First-principles data

Task: estimate the DFT-r2SCAN result for the (100) facet of Fe4 Si2 Zr1 in P4_2/mnm (10.3 Å film).
Answer: net magnetization 1.50 Bohr magnetons per atom

Task: estimate the PBEsol+DMFT result for Fe3 Ga1 Si2 in P6/mmm.
Answer: largest screened d-shell local moment in the paramagnetic phase 0.959 Bohr magnetons, largest unscreened (instantaneous) d-shell local moment 1.874 Bohr magnetons and quasiparticle mass renormalisation 2.548

Task: estimate the AM05 result for Ta substituting for Co in CoSn2 in I4/mcm (1 in 8) (remark: doubtful: it includes the strain energy of another functional's geometry).
Answer: ΔE_sub 0.83 eV

Q: What does r2SCAN+SOC give for the (0001) surface of Nb4W3 in R-3m (6.5 Å film)?
A: The average DOS within approximately ±0.2 eV of the Fermi level is 1.441 states/eV per atom.

Q: What does DFT-PBEsol give for a La_Ca center in As4 Ca2 Nb1 Ni3 in C222 (1 in 6)?
A: The ΔE_sub is -0.72 eV.

Task: estimate the DFT-r2SCAN result for a neutral V_Pt center (site 3 of 4) in Mn1 Pt9 Zr2 in P4/mmm (24-atom cell).
Answer: mean outward relaxation of the nearest neighbours around the defect -0.023 angstrom and largest displacement of a host atom 0.040 angstrom

Task: estimate the DFT-PBEsol result for P substituting for N in Ti7GaN2 in Fm-3m (1 in 8) (remark: doubtful: the average over energy may be far from the value at the Fermi level itself, and can even change the other way).
Answer: average DOS within approximately ±0.4 eV of the Fermi level 0.883 states/eV per atom

Q: What does DFT-PBEsol give for a Cr_Nb center in Al1 C2 Hf1 Nb2 in P6_3/mmc (8.33% Cr)?
A: The average DOS within approximately ±0.4 eV of the Fermi level is 0.341 states/eV per atom, the spin polarisation in the vicinity of the Fermi level is 8.07 %, the total spin moment per cell is 1.579 Bohr magnetons and the largest local magnetic moment (spin contribution) is 1.263 Bohr magnetons.

Task: estimate the DFT (LDA) result for Hg substituting for In (site 2 of 3) in In2S3 in I41/amd (1 in 16) (remark: doubtful: it includes the strain energy of another functional's geometry).
Answer: ΔE_sub 1.90 eV

Q: What does DFT-r2SCAN give for the (010) facet of Mo1 Nb2 W2 in Fmm2 (6.8 Å film)?
A: The surface formation energy is 3.01 J/m2.

Task: estimate the DFT-r2SCAN result for the (11-20) facet of Al1 O6 Sc1 Y2 in R-3 (5.5 Å film).
Answer: valence band maximum below the vacuum level 6.29 eV

Task: estimate the DFT-r2SCAN result for Ba1 Mg1 O2 in P3_121.
Answer: compression modulus 86 GPa

Task: estimate the DFT-r2SCAN result for a Zn_Cu center in Cu1 Hf1 Pt6 in P4/mmm (1 in 4).
Answer: cell length a 3.955 angstrom, c lattice constant 7.823 angstrom, mean dopant-site bond length (CN = 12) 2.773 angstrom and change in average atomic volume 0.255 %

Task: estimate the DFT-PBEsol result for a Co_Pt center in half-Heusler CePtBi (1 in 8).
Answer: cell length a 6.722 angstrom, mean dopant-site bond length (CN = 8) 2.833 angstrom and change in average atomic volume -1.779 %

Task: estimate the rVV10 result for a sheet of InGa5Te3Se3 in Cm (1 layer) (remark: doubtful).
Answer: CBM depth below vacuum 4.00 eV

Q: What does DFT-HSE06 give for an Ir_Zn center in sphalerite (ZnS) (1 in 16)?
A: The calculated maximum bandgap in the neighbourhood of the Fermi energy is 1.963 eV, the calculated E_gap (HOMO-LUMO) is 1.963 eV, the total spin moment per cell is 3 Bohr magnetons and the largest local magnetic moment (spin contribution) is 1.830 Bohr magnetons.
In the lab, undoped ZnS (β, F-43m) shows a band gap of 3.54 eV (300 K).

Q: What does TASK give for a Sb_Si center (site 2 of 2) in Lu1 Nb1 O8 Si2 in I-4 (1 in 8)?
A: The total spin moment per cell is 1.001 Bohr magnetons and the largest local magnetic moment (spin contribution) is 0.227 Bohr magnetons.

Task: estimate the DFT-PBEsol result for As1 La1 Pt1 in P-6m2.
Answer: elastic modulus C13 63.15 GPa, elastic modulus C33 138.3 GPa, elastic modulus C44 43.05 GPa, Poisson's ratio from the Hill-averaged bulk and shear moduli 0.327, speed of sound (longitudinal, polycrystalline) 4.082 km s⁻¹ and aggregate shear-wave velocity V_S 2.071 km s⁻¹

Task: estimate the DFT-PBEsol result for Au1 Cu1 Ga1 Sc1 in F-43m.
Answer: average DOS within approximately ±0.4 eV of the Fermi level 0.360 states/eV per atom

Task: estimate the DFT-HSE06 result for an As_Si center in Ru1 Si2 Ta2 in C2/m (1 in 12) (remark: doubtful: it includes the strain energy of another functional's geometry).
Answer: ΔE_sub 1.20 eV

Task: estimate the DFT-r2SCAN result for Pt substituting for Cu (next to 10 Cu and 2 Ti) in TiCu8 in I4/mmm (1 in 24).
Answer: ΔE_sub -1.42 eV

Q: What does DFT-r2SCAN give for a (0001) thin film of Hf1 Nb2 Ta2 (about 10 Å thick (on the ordered crystal's own axes), with Mo for the outermost Ta)?
A: The workfunction is 4.20 eV.

Task: estimate the DFT-PBEsol result for the (110) surface of SrCa2Au in P4mm (10.6 Å film).
Answer: average DOS within approximately ±0.2 eV of the Fermi level 0.893 states/eV per atom

Q: What does DFT-HSE06 give for Fe substituting for Ni (site 1 of 2) in Ni6CuGe in P-6m2 (1 in 18) (remark: doubtful: the cells may be in different spin or electronic states, so their differences needn't come from the stated change)?
A: The average DOS within approximately ±0.4 eV of the Fermi level is 0.281 states/eV per atom, the spin polarisation in the vicinity of the Fermi level is -20.60 %, the total spin moment per cell is 15.68 Bohr magnetons and the largest local magnetic moment (spin contribution) is 3.407 Bohr magnetons.